First-principles data

Formula & System & Functional & Remark & Binding energy of the W 4f7/2 photoemission line (zero at the Fermi level, calibrated using one measured line) [eV] & XPS chemical shift of W 4f7/2 from the substrate component [eV] \\
\hline
clean W(110) surface & surface W atom (bonded to 10 W, and to 2 C of the adsorbate; 0.2 Å above the adsorbate-free surface's top heavy atom) beside intact adsorbed HfCp(NMe2)3, θ = 0.88 nm⁻² & RPBE ΔSCF on r²SCAN+rVV10 geometries & its lab check passed, but had no case like this; partly dissociated, with a bond stretched by over 18% & 31.50 & 0.11 \\